Simulation summary

At the RPBE at r2SCAN's lattice level, Si on Hf's site next to interstitial H in monoclinic HfO2 (P21/c) (charge +1, C1 symmetry, local vibrational mode: the 2nd highest of 6, a bend or wag of H across its bond to O) shows a harmonic vibrational frequency of 1085 cm-1.

At the harmonic transition-state theory on optB88-vdW//rev-vdW-DF2 level, the reaction Al(dmap)Cl2* → Al(dmap)Cl* + Cl* on Al-terminated θ-CuAl2(001) (dmap: 1-dimethylamino-2-propoxide) (remark: the same calculation in rev-vdW-DF2 missed its lab check on barriers) shows a lg(k_fwd/s⁻¹) at 200 °C of 8.8, a lg(k_fwd/s⁻¹) at 300 °C of 9.5, a lg(k_fwd/s⁻¹) at 400 °C of 9.9, a log10 of the reverse reaction rate per site in s⁻¹ at unit coverages and 300 °C of 9.3 and a log10 of the reactive sticking coefficient at 300 °C of 0.0.

According to transition-state theory on optB88-vdW//r2SCAN+rVV10, the reaction Hf(NMe2)4 → C8H23HfN4* + H* (by C-H scission; Hf(NMe2)4 = tetrakis(dimethylamido)hafnium) at a full inhibitor layer of acetylacetone (enol) (bound by Hacac → C5H7O2* + ½ H2; 2.5 per nm²) on clean ruthenium (0001) surface (lateral cell area 1.57 nm², under 10 Pa of gas) (remark: not checked against measurements; the inhibitors move aside, over an unknown barrier; with estimated vibrations) has a log k (base 10, k in s⁻¹) for the surface reaction from the adsorbed state at 250 °C of -0.9.

According to r2SCAN, a Zn atom (bonded to 4 O; to 3 O without the defect; 3.89 Å from the defect) at interstitial H (charge -1; as H on metal; nearest metals Ga at 1.6 Å, Ga at 2.0 Å, In at 2.6 Å, Zn at 3.5 Å and Zn at 3.5 Å) in amorphous InGaZnO4 (cooled at 270 K/ps) (remark: not checked against measurements; a learned potential made the glass; usually not the lowest form at this charge; without the cell's charged background, about 0.2 eV higher per unit of positive charge; with the core hole its sign may differ) has an initial-state ΔBE(Zn 1s) vs. the Zn mean in the defect-free film of 0.11 eV and a change in the atom's initial-state Zn 1s binding energy on introducing the defect of -0.54 eV.

According to detailed balance with unit sticking on rev-vdW-DF2, SiH3N(CH3)2 adsorbed on Mo(110) (remark: this method missed its lab check on binding energies; some starts fell apart, so it may be short-lived) has a log₁₀ of the desorption rate coefficient in s⁻¹ at 200 °C of -12.8, a log₁₀ of the desorption rate coefficient in s⁻¹ at 300 °C of -7.3 and a log₁₀ of the desorption rate coefficient in s⁻¹ at 400 °C of -3.5.

According to RPBE//rev-vdW-DF2, the reaction CH3* → CH2* + H* on Si-terminated PtSi(011) (axes b < a < c) (remark: not checked against measurements) has a ΔE_rxn (species adsorbed separately) of 1.00 eV.

At the r2SCAN+rVV10 level, the reaction O-[C2H6ClSi]* + Ru(EtCp)2 → O-Ru(EtCp)* + [C2H6ClSi]EtCp (Ru(EtCp)2 = bis(ethylcyclopentadienyl)ruthenium) at a full inhibitor layer of dichlorodimethylsilane (bound by SiMe2Cl2 + H* → SiC2H6Cl* + HCl; 2.8 per nm²), less one molecule per cell, on a-SiO2 with an OH site density of 4.1 sites/nm² (simulation cell cross-section 1.45 nm²) (remark: not checked against measurements; one patch of a glass that a learned potential made; the slab has a lower form) shows a reaction energy including product desorption, relative to the separated reactants of 3.16 eV.

According to HSE06 on r2SCAN+rVV10 geometries, a 3-layer stack of MoSi2N4 in AbBcBbA BcCaCcB CaAbAaC stacking (sites lettered from the bottom, anions in capitals) (remark: not checked against measurements) has a zone-center VBM energy with the top-side vacuum level set to zero of -5.610 eV, a share of the VBM partial charge density in layer 1 from the bottom of 89 %, a share of the VBM partial charge density in layer 2 from the bottom of 10 %, a share of the VBM partial charge density in layer 3 from the bottom of 0.00 %, a vacuum-aligned CBM at K (top-side vacuum reference) of -3.492 eV and a proportion of the conduction-band-edge state localised in layer 1 from the bottom of 0.00 %.

At the harmonic transition-state theory on r2SCAN+rVV10//rev-vdW-DF2 level, the surface reaction CHCHO_ads → HCO_ads + CH_ads over Ni(111) (remark: the same calculation in rev-vdW-DF2 missed its lab check on barriers) shows a lg(k_fwd/s⁻¹) at 200 °C of 3.4, a lg(k_fwd/s⁻¹) at 300 °C of 5.0, a lg(k_fwd/s⁻¹) at 400 °C of 6.2 and a log10 of the reverse reaction rate per site in s⁻¹ at unit coverages and 300 °C of 8.1.

According to transition-state theory on r2SCAN+rVV10, the etch step (*Ge)GeCl3 + Cl(g) → *Ge• + GeCl4(g) (Cl• breaking the last Ge-Ge back bond; once the site has reacted with 2 Cl2) on Ge(100)-(2×1), with one Cl on each dimer atom (1.28 nm² cell) (remark: this method missed its lab check on barriers; includes the strain of a crowded layer; semilocal DFT tends to lower or remove radicals' barriers; without the halogen atom's spin-orbit coupling) has a log10 of the pseudo-first-order rate constant in s⁻¹ per free site, from the gas at 1 Torr and 25 °C of 4.2, a log10 of the pseudo-first-order rate constant in s⁻¹ per free site, from the gas at 1 Torr and 250 °C of 4.2 and a log10 of the pseudo-first-order rate constant in s⁻¹ per free site, from the gas at 1 Torr and 600 °C of 4.2.

At the transition-state theory on optB88-vdW//r2SCAN+rVV10 (no better than guessing on published processes) level, the initial uptake of bis(cyclopentadienyl)dimethylhafnium after the inhibitor acetylacetone (enol) (100 Pa; a layer with a one-molecule gap in each cell wherever it stays) on bare W(110) against amorphous Si3N4 having 4.3 NH2 and 4.3 NH sites per nm² (precursor gas at 10 Pa) (remark: r2SCAN+rVV10 missed its lab check on sticking probabilities; first steps on ideal surfaces, not a film's selectivity; one patch of a glass that a learned potential made; the limits are for a further step that takes 1 s or no time; the slab has a lower form; this approach missed its lab check on selectivity; uptake on W(110) is rough) shows a lower bound on the uptake rate on W(110) relative to that on Si3N4 at 250 °C, as log10 of 12.3, a lower bound on the uptake rate on W(110) relative to that on Si3N4 at 350 °C, as log10 of 8.1, an upper bound for the uptake rate on W(110) relative to that on Si3N4, as log10, at 250 °C of 24.0 and an upper bound for the uptake rate on W(110) relative to that on Si3N4, as log10, at 350 °C of 21.0.

At the r2SCAN level, oxygen vacancy in amorphous Ga–Zn–O (Ga:Zn = 1:5) (structure 2, 150 atoms per cell, E_F = E_C, μ = ½E(O2)) (remark: a learned potential made the glass; not checked against measurements) shows an E_f at the most stable site (q = +2) of 2.30 eV.